DFT results

formula & symmetry & method & remark & result \\
\hline
La3ScO6 & Cmc21 & r2SCAN shifted to the HSE06 gap & - & refractive index at 589 nm (along a) 2.00; refractive index at 589 nm (along b) 2.00; refractive index at 589 nm (along c) 2.02 \\
cubic WFe$_{4}$Pt & F$\bar{4}$3m & r²SCAN & - & bulk modulus 205 GPa \\
monoclinic Sr$_{3}$Pd$_{4}$Ga$_{2}$ & C2/m & r²SCAN & metallic, and in good metals electrons carry most of the heat & bulk over shear modulus 2.69; longitudinal sound speed 3.76 km/s; transverse sound speed 1.87 km/s; mean sound speed 2.10 km/s; Debye temperature 219 K; minimum lattice thermal conductivity 0.51 W/(m K) \\
CsAuS & Cmcm & r2SCAN+rVV10 & - & shear modulus 8.2 GPa; Young's modulus 21.6 GPa; Poisson ratio 0.31; density 6.21 g/cm³; hydrostatic bulk modulus 19.1 GPa; universal anisotropy index 4.4 \\
EuOsRhB2 & F222 & r²SCAN & - & field gradient Vzz (Rh) 11.4 ×10²¹ V/m²; field gradient's asymmetry (Rh) 0.57 \\
monoclinic CsP$_{2}$SeO$_{8}$ & C2/m & r²SCAN & - & nearest neighbours (P–O) 1.48 Å; nearest neighbours (Se–O) 1.91 Å; nearest neighbours (Cs–O) 3.10 Å \\
AlHTe & P1 & r2SCAN+rVV10 & - & hole mass (at 16° from the normal to the ab plane) 2.1 m_e; hole mass (at 10° from the normal to the bc plane) 3.1 m_e; hole mass (at 15° from b) 3.1 m_e \\
Lu2PoS2 & Immm & r2SCAN+rVV10 & - & electron density of states mass 1.0 m_e; effective density of conduction states at 300 K 2.6e+19 per cm³; distance to the next conduction band 0.55 eV; hole mass 0.31 m_e; hole density of states mass 0.49 m_e; effective density of valence states at 300 K 8.6e+18 per cm³ \\
TaRhSi & P21/m & r²SCAN & - & mean interband ε2 from 800 to 2500 nm 27 \\
rhombohedral Y$_{2}$MgIrO$_{6}$ & R3 & r²SCAN & - & mean Bader basin volume (Y) 12.7 Å³; mean Bader basin volume (Mg) 4.5 Å³; mean Bader basin volume (Ir) 12.3 Å³; mean Bader basin volume (O) 12.8 Å³ \\
trigonal Ho$_{2}$O$_{2}$Se & P$\bar{3}$m1 & HSE06 & 4f levels left out & calculated least direct gap 3.28 eV \\
Ba2Cu2ThS5 & C2/m & r²SCAN & - & mean Bader basin volume (Ba) 26.2 Å³; mean Bader basin volume (Cu) 13.8 Å³; mean Bader basin volume (Th) 20.4 Å³; mean Bader basin volume (S) 28.0 Å³ \\
Ca3Ag4Ga2 & C2/m & r²SCAN & - & volume 22.7 Å³/atom \\
orthorhombic USiPO & Pmc2$_{1}$ & r²SCAN & - & formation energy -1.37 eV/atom \\
monoclinic BaAl$_{2}$P$_{2}$ & P2$_{1}$/m & r2SCAN shifted to the HSE06 gap & - & refractive index at long wavelengths 3.14; electronic permittivity 9.84; refractive index at 589 nm 3.82; birefringence at long wavelengths 0.129; birefringence at 589 nm 0.657; onset of direct absorption at 1 per μm 1.10 eV \\
tetragonal Ti$_{4}$MnBe$_{3}$ & P4/mmm & r²SCAN & - & states at the Fermi level per eV per atom of its element (Ti 3d) 0.50; states at the Fermi level per eV per atom of its element (Mn 3d) 0.34 \\